Calculated properties

r2SCAN+rVV10 predicts that monoclinic InSbSe$_3$(001) surface (space group P2$_1$/m, monoclinic) has an ionisation energy of 5.41 eV.
DFT (r2SCAN) predicts that Ba4ZrTi3O12 (space group I4mm) has a mean atomic volume of 13.4 Å3/atom.
r2SCAN+U ΔSCF, scaled to measurement gives triclinic CaLa$_5$Si$_{12}$ON$_{21}$ (space group P1, triclinic) an estimated lowest 4f→5d absorption energy of Ce³⁺ of 2.84 eV.
DFT (r2SCAN) predicts that orthorhombic K$_2$Ni$_3$S$_4$ (space group Fmmm, orthorhombic) has a ΔH$_f$ of -0.87 eV atom⁻¹.
r2SCAN+U predicts that orthorhombic BeMo$_2$O$_4$(211) surface (space group Pnma, orthorhombic) (remark: may be polar) has a γ$_{surf}$ of 1.90 J/m2.
DFT (r2SCAN) predicts that MgTaOsIr (space group F-43m) has a net magnetization of 0.00 μB/atom.
DFT (r2SCAN) gives trigonal Ag$_2$B$_4$O$_7$ (space group P31m, trigonal) (no spin) a crystal density of 4.22 g/cm^3 and a cohesion energy of 5.82 eV atom⁻¹.
DFT (r2SCAN) gives triclinic Cs$_8$Hf$_2$Zr$_2$Ti$_{11}$GeO$_{35}$Te (space group P1, triclinic) a mean atomic volume of 18.4 Å3/atom.